Calculated properties

formula & space group & case & method & remark & result \\
\hline
triclinic Ga₃P₂As & P1 & neutral P vacancy (VP) (site 3 of 4), 24-atom supercell & revPBE+D3 & - & calculated HOMO-LUMO gap 0.000 eV \\
alpha-CdSO₄ & - & Cu replacing Cd (CuCd), 1/4 substitution & r2SCANh & - & calculated HOMO-LUMO gap 2.351 eV; net μ_spin per cell 1 μB; largest atomic spin magnetic moment 0.770 μB \\
hexagonal InCuS₂ & P6₃/mmc & neutral In self-interstitial (Inᵢ), 32-atom supercell & PBEsol & - & calculated HOMO-LUMO gap 0.000 eV \\
monoclinic V₂ZnO₆ & C2 & neutral O vacancy (Vac_O) (site 3 of 3), 36-atom supercell & HSE06 & - & calculated HOMO-LUMO gap 1.470 eV; net μ_spin per cell 2 μB; largest atomic spin magnetic moment 0.694 μB \\
ordered HfTe₁.₅S₁.₅ & - & neutral antisite Te on the S sublattice (TeS) (site 3 of 3) in a sheet, supercell of 32 atoms at an in-plane biaxial strain of +1% & PBEsol & - & calculated HOMO-LUMO gap 0.000 eV \\
tetragonal CdAs₂ & I4₁22 & Ge replacing As (GeAs), 6.25% Ge doping, +1% biaxial strain in the (001) plane & PBEsol+SOC & - & calculated HOMO-LUMO gap 0.000 eV \\
triclinic Ge₂AlSi₁₃ & P1 & distant pair & GFN1-xTB (tight binding) & - & calculated HOMO-LUMO gap 0.000 eV \\
rhombohedral Al₃NO₃ & R3̄m & C replacing N (CN), 1/4 substitution & PBEsol & - & calculated HOMO-LUMO gap 0.000 eV \\
monoclinic GaW₉Si₁₇ & C2 & - & r2SCAN+SOC & - & calculated HOMO-LUMO gap 0.000 eV \\
monoclinic FeNaO₂ & C2/m & Zn replacing Na (ZnNa), 1/8 substitution & PBE & doubtful: the moment doesn't fit the electron count, so bands are partly filled on this k-mesh & calculated HOMO-LUMO gap 0.000 eV \\
Sn2Si4C3Ge3 & P3m1 & N substituting for C (site 2 of 3), 16.7% N & PBEsol & - & calculated HOMO-LUMO gap 0.000 eV \\
trigonal In₃P₂As & P3m1 & - & PBE+D3(BJ) & - & calculated HOMO-LUMO gap 0.024 eV \\
Ti2Ni2AlP & R3m & neutral Ti vacancy (4-fold site), 24-atom cell & PBE & - & calculated HOMO-LUMO gap 0.000 eV \\
rhombohedral ordered Mg₀.₅Cd₀.₅Te & R3m & vanadium replacing Cd, 1/7 substitution & PBE0 & - & calculated HOMO-LUMO gap 2.383 eV \\
trigonal ordered Sn₀.₂₅Ge₀.₆₂₅Si₀.₁₂₅ & P3m1 & - & revTPSS & - & calculated HOMO-LUMO gap 0.000 eV \\
rhombohedral ordered Sr₀.₇₅Ca₀.₂₅Si₂ & R32 & neutral Si vacancy (VSi) (site 1 of 2), 24-atom supercell & r²SCAN & - & calculated HOMO-LUMO gap 0.000 eV \\
rhombohedral ordered CdSe₀.₅Te₀.₅ & R3m & neutral antisite Cd on the Te sublattice (CdTe) (site 2 of 2), 32-atom supercell & PBEsol & doubtful & calculated HOMO-LUMO gap 0.168 eV \\
monoclinic ordered In₀.₂Ga₀.₈P₀.₆As₀.₄ & Cm & - & WC & - & calculated HOMO-LUMO gap 0.036 eV \\
trigonal Ga₂InAs₃ & P3m1 & neutral antisite Ga on the As sublattice (GaAs) (site 3 of 6), 36-atom supercell & HSE03 & doubtful: the moment doesn't fit the electron count, so bands are partly filled on this k-mesh & calculated HOMO-LUMO gap 0.000 eV; net μ_spin per cell 1 μB; largest atomic spin magnetic moment 0.136 μB \\
trigonal ordered W₀.₇₅Mo₀.₂₅SeTe & P3m1 & neutral Se vacancy (VSe) (site 1 of 4), 36-atom supercell & rev-vdW-DF2 & - & calculated HOMO-LUMO gap 0.173 eV \\
trigonal Al₄B₂As₃Sb₃ & P3m1 & - & r²SCAN & - & calculated HOMO-LUMO gap 0.000 eV \\
GeSiO4 & C2221 & N substituting for O (site 2 of 2), 12.5% N & HSE06@PBE & - & calculated HOMO-LUMO gap 2.970 eV; net μ_spin per cell 1 μB; largest atomic spin magnetic moment 0.294 μB \\
cubic antiperovskite Ba₃NBi & - & - & LDA & - & calculated HOMO-LUMO gap 0.000 eV \\
trigonal Ca₂AsCl & P3m1 & neutral antisite Cl on the As sublattice (ClAs), +1.5% biaxial strain in the (0001) plane of the ordered structure, 36-atom supercell & HSEsol & - & calculated HOMO-LUMO gap 0.682 eV; largest atomic spin magnetic moment 0.000 μB \\